First-principles data

Al substituting for Si at the (112)[1-10] symmetric tilt grain boundary in C11b MoSi2, one solute atom per 0.82 nm² by RPBE (remark: not checked against measurements) -> E_seg at the most stable segregation site, relative to a substitutional site in bulk MoSi₂ (negative if bound) -0.09 eV